Simulation summary

sodium copper trifluoride in No. 62
functional: r2SCAN
heat of formation: -2.32 eV atom⁻¹